Computed values

- CdTe (P3m1), neutral Te vacancy, 36-atom cell, Cd-rich: MACE-MPA-0 (machine-learned potential) formation energy 1.6 eV